Simulation summary

With hybrid DFT (HSE06), we obtain for tetragonal AlRu2YSi (I4mm, No. 107) a density of states within about 0.2 eV of the Fermi energy of 0.182 states/eV per atom. With DFT-PBEsol, we obtain for orthorhombic PdNiFe2 (Cmmm, No. 65) (in the Fe2PtPd lattice) a density of states within about 0.2 eV of the Fermi energy of 0.745 states/eV per atom, an average Fermi velocity of 3.970 10⁵ m/s, a spin polarization ratio near the Fermi energy of -59.18 % and a largest atomic spin magnetic moment of 2.927 μB. With DFT (r2SCAN), we obtain for tetragonal AlCuCo (I4mm, No. 107) (uniaxial [110] strain of -3.6%) a density of states within about 0.2 eV of the Fermi energy of 0.468 states/eV per atom, an average Fermi velocity of 4.098 10⁵ m/s, a ħω_p (directional average) of 4.647 eV, a ⟨ρλ⟩ (orientational average) of 11.02 10⁻¹⁶ Ω m², a strain energy of 10.13 meV/atom and a tension-positive uniaxial stress of -7.495 GPa. With N12, we obtain for tetragonal Mo3Ta2 (I4/mmm, No. 139) (in the W2Mo3 lattice) a density of states within about 0.2 eV of the Fermi energy of 0.525 states/eV per atom.